Calculated properties

| compound | symmetry | system | functional | result | expt. |
|---|---|---|---|---|---|
| ordered CdS0.5Se0.5 | No. 115 | -3% biaxial strain in the (001) plane | Stillinger-Weber (force field) | wavenumber of the lowest-lying optical phonon at the Brillouin zone centre (negative if imaginary) 119.8 cm⁻¹ | - |
| CdZnSe2 | R3m | - | SevenNet-l3i5 (machine-learned potential) | wavenumber of the lowest-lying optical phonon at the Brillouin zone centre (negative if imaginary) 41.25 cm⁻¹ | - |
| ordered Mg0.75Zn0.25O | No. 221 | +0.5% uniaxial strain along [110] | PBE | wavenumber of the lowest-lying optical phonon at the Brillouin zone centre (negative if imaginary) 176.3 cm⁻¹; average high-frequency dielectric constant 3.731; long-wavelength refractive index n_∞ averaged over polarisation directions 1.932 | - |
| Cu2InSb | P4/mmm | - | PET-OMat-S (machine-learned potential) | wavenumber of the lowest-lying optical phonon at the Brillouin zone centre (negative if imaginary) -58.49 cm⁻¹ | - |
| ordered Ga0.5Al0.5Sb | No. 160 | - | PET-OMAD-S (machine-learned potential) | wavenumber of the lowest-lying optical phonon at the Brillouin zone centre (negative if imaginary) 46.75 cm⁻¹ | - |
| WHfCN | No. 123 | - | optB88-vdW | wavenumber of the lowest-lying optical phonon at the Brillouin zone centre (negative if imaginary) 93.50 cm⁻¹ | - |
| antifluorite Li2Se | - | - | vdW-DF-C09 | wavenumber of the lowest-lying optical phonon at the Brillouin zone centre (negative if imaginary) 283.4 cm⁻¹ | - |
| hexagonal LaCl3 | - | - | PBE | wavenumber of the lowest-lying optical phonon at the Brillouin zone centre (negative if imaginary) 76.43 cm⁻¹; average high-frequency dielectric constant 3.737; long-wavelength refractive index n_∞ averaged over polarisation directions 1.933; optical birefringence (extraordinary minus ordinary) 0.093 | electronic permittivity = 3.71 (hexagonal, single crystal, along c, IR reststrahlen reflection fit), refractive index = 1.9 (at 335 nm, at emission peak wavelength) |
| strontium hafnium tin oxide (Sr2HfSnO6) | No. 12 | at 12 GPa | PBEsol | wavenumber of the lowest-lying optical phonon at the Brillouin zone centre (negative if imaginary) 82.62 cm⁻¹; average high-frequency dielectric constant 4.219; long-wavelength refractive index n_∞ averaged over polarisation directions 2.054 | - |
| ordered Cr3Ga0.5Al0.5 | No. 200 | - | MACE-MPA-0 (machine-learned potential) | wavenumber of the lowest-lying optical phonon at the Brillouin zone centre (negative if imaginary) 147.9 cm⁻¹ | - |
| ordered W0.5Mo0.5N | No. 25 | +3% biaxial strain in the (001) plane, other dimensions held | PET-OMAD-S (machine-learned potential) | wavenumber of the lowest-lying optical phonon at the Brillouin zone centre (negative if imaginary) 120.9 cm⁻¹ | - |
| Ga4Al2As5Sb | Pm | - | PET-MAD-S 1.6 (machine-learned potential) | wavenumber of the lowest-lying optical phonon at the Brillouin zone centre (negative if imaginary) 53.36 cm⁻¹ | - |
| GeSiO4 | Cmmm | +0.8% biaxial strain in the (001) plane | PBE | wavenumber of the lowest-lying optical phonon at the Brillouin zone centre (negative if imaginary) 185.3 cm⁻¹ | - |
| In3PAs2 | No. 44 | - | GFN1-xTB (tight binding) | wavenumber of the lowest-lying optical phonon at the Brillouin zone centre (negative if imaginary) 26.45 cm⁻¹ | - |
| ordered Si0.5Ge0.5 | No. 166 | - | GFN1-xTB (tight binding) | wavenumber of the lowest-lying optical phonon at the Brillouin zone centre (negative if imaginary) 64.61 cm⁻¹ | - |
| hexagonal close-packed Pd | - | +2% biaxial strain in the (10-10) plane, other dimensions held | PBEsol | wavenumber of the lowest-lying optical phonon at the Brillouin zone centre (negative if imaginary) 56.99 cm⁻¹ | - |
| wurtzite GaAs | P63mc | +2.4% biaxial strain in the (0001) plane, other dimensions held | PET-OMat-S+D3(BJ) (machine-learned potential) | wavenumber of the lowest-lying optical phonon at the Brillouin zone centre (negative if imaginary) 51.56 cm⁻¹ | - |
| vacancy-ordered double perovskite Cs2PdBr6 | - | - | PET-OMAD-S (machine-learned potential) | wavenumber of the lowest-lying optical phonon at the Brillouin zone centre (negative if imaginary) 42.28 cm⁻¹ | - |
| calcium bismuth niobium oxide (Ca2BiNbO6) | No. 25 | - | SevenNet-l3i5 (machine-learned potential) | wavenumber of the lowest-lying optical phonon at the Brillouin zone centre (negative if imaginary) -123.9 cm⁻¹ | - |
| titanium sulfide (TiS2) | No. 164 | +2% biaxial strain in the (0001) plane | LDA | wavenumber of the lowest-lying optical phonon at the Brillouin zone centre (negative if imaginary) 172.6 cm⁻¹ | - |
| rhombohedral KNbO3 | R3m | - | LDA | wavenumber of the lowest-lying optical phonon at the Brillouin zone centre (negative if imaginary) 134.1 cm⁻¹ | - |
| lead selenide (PbSe) | - | ultrathin sheet | PBEsol | wavenumber of the lowest-lying optical phonon at the Brillouin zone centre (negative if imaginary) 34.75 cm⁻¹ | - |
| HfSiC2 | No. 186 | - | PBEsol | wavenumber of the lowest-lying optical phonon at the Brillouin zone centre (negative if imaginary) 45.44 cm⁻¹ | - |
| cesium cadmium zinc oxide (Cs2CdZnO3) | No. 7 | - | SevenNet-l3i5+D3(BJ) (machine-learned potential) | wavenumber of the lowest-lying optical phonon at the Brillouin zone centre (negative if imaginary) 45.62 cm⁻¹ | - |
| hafnium tungsten silicide (HfW3Si4) | No. 25 | - | PET-OMAD-S (machine-learned potential) | wavenumber of the lowest-lying optical phonon at the Brillouin zone centre (negative if imaginary) 52.36 cm⁻¹ | - |
| SrZrO3 | P4mm | - | PBEsol | wavenumber of the lowest-lying optical phonon at the Brillouin zone centre (negative if imaginary) 61.52 cm⁻¹; average high-frequency dielectric constant 4.561; long-wavelength refractive index n_∞ averaged over polarisation directions 2.136; optical birefringence (extraordinary minus ordinary) -0.019 | - |
| lithium ruthenium nitride (LiRuN) | No. 186 | +2.4% biaxial strain in the (0001) plane | PBE | wavenumber of the lowest-lying optical phonon at the Brillouin zone centre (negative if imaginary) 53.24 cm⁻¹ | - |
| vanadium cobalt silicide (VCoSi) | No. 216 | +1% uniaxial strain along [001] | PET-OMat-S+D3(BJ) (machine-learned potential) | wavenumber of the lowest-lying optical phonon at the Brillouin zone centre (negative if imaginary) 307.6 cm⁻¹ | - |
| hafnium sulfide (HfS2) | - | ultrathin sheet, +1.5% biaxial strain in its plane | r2SCAN | wavenumber of the lowest-lying optical phonon at the Brillouin zone centre (negative if imaginary) 151.6 cm⁻¹ | - |
| Mg4HfN4 | P-43m | - | PBE | wavenumber of the lowest-lying optical phonon at the Brillouin zone centre (negative if imaginary) 194.0 cm⁻¹; average high-frequency dielectric constant 5.583; long-wavelength refractive index n_∞ averaged over polarisation directions 2.363; optical birefringence (extraordinary minus ordinary) 0.000 | - |
| tantalum oxide (Ta2O5) | No. 65 | - | r2SCAN | wavenumber of the lowest-lying optical phonon at the Brillouin zone centre (negative if imaginary) -34.35 cm⁻¹ | - |
| Hf2ZrCN2 | No. 156 | - | PET-OMAD-S (machine-learned potential) | wavenumber of the lowest-lying optical phonon at the Brillouin zone centre (negative if imaginary) 101.8 cm⁻¹ | - |